Simulation summary

Li2AcBSe3S (Cm) by HSE06 hybrid DFT (remark: doubtful: it includes the strain energy of another functional's geometry) => ΔH_mix relative to Li2AcBS4 (I-42m) and Li2AcBSe4 (I-42m) 3.743 meV/atom